DFT results

According to vdW-DF2, PF3 adsorbed on bare Cu(111) (coverage 1.14 per nm², intact) has a shortest adsorbate–surface P–Cu distance of 2.32 Å.